Within HSE06-D3(BJ)//r2SCAN+rVV10, a neutral Te atom on Si's site in H-covered Si(110) (1.25 nm² cell) (remark: r2SCAN+rVV10 missed its lab check; includes a rearrangement of the surface) is found to have a 6th-to-2nd-layer segregation energy, negative when segregation is favoured of -0.20 eV.
A neutral S atom on C's site in H-terminated 4H-SiC(0001) (lateral cell area of 0.98 nm²) was studied in r2SCAN+rVV10 (remark: this method missed its lab check), where its 6th-to-2nd-layer segregation energy, negative when segregation is favoured equals -0.67 eV and its segregation energy from the sixth to the fourth atomic layer, negative if favourable equals -0.20 eV.
A neutral P atom on N's site in clean (2×2)-reconstructed GaN(0001) with gallium adatoms (lateral cell area of 1.05 nm²) was studied in HSE06-D3(BJ)//r2SCAN+rVV10 (remark: r2SCAN+rVV10 missed its lab check), where its 6th-to-2nd-layer segregation energy, negative when segregation is favoured equals -1.27 eV.
A neutral O atom on N's site in GaN(0001) with adsorbed H (0.75 ML H coverage, 1.05 nm² surface cell) was studied in RPBE//r2SCAN+rVV10 (remark: r2SCAN+rVV10 missed its lab check; the polar slab has an unscreened field; the reference has a trapped carrier, so it depends on that one's depth), where its 6th-to-2nd-layer segregation energy, negative when segregation is favoured equals -0.83 eV and its segregation energy from the sixth to the fourth atomic layer, negative if favourable equals -0.30 eV.
Within rev-vdW-DF2//r2SCAN+rVV10, a neutral S atom on Si's site in H-covered Si(110) (1.25 nm² cell) (remark: r2SCAN+rVV10 missed its lab check) is found to have a 6th-to-2nd-layer segregation energy, negative when segregation is favoured of 0.14 eV, a segregation energy from the 6th to the 3rd atomic layer, negative if favorable of 0.06 eV, a segregation energy from the sixth to the fourth atomic layer, negative if favourable of 0.00 eV and a segregation energy from the sixth atomic layer to the top atomic layer, with that site's H gone to the gas as ½ H2 (negative if favourable) of -1.08 eV.
A neutral Al atom on Si's site in H-terminated 4H-SiC(000-1) (lateral cell area of 0.98 nm²) was studied in rev-vdW-DF2//r2SCAN+rVV10 (remark: r2SCAN+rVV10 missed its lab check), where its 6th-to-2nd-layer segregation energy, negative when segregation is favoured equals 0.17 eV and its segregation energy from the sixth to the fourth atomic layer, negative if favourable equals -0.02 eV.
Within r2SCAN+rVV10, a neutral Sn atom on Si's site in hydrogen-terminated 4H-SiC(000-1) surface (lateral cell size 0.98 nm²) (remark: this method missed its lab check) is found to have a segregation energy from the sixth atomic layer to the second atomic layer (negative if favourable) of -0.18 eV and a segregation energy from the sixth atomic layer to the fourth atomic layer (negative if favourable) of 0.00 eV.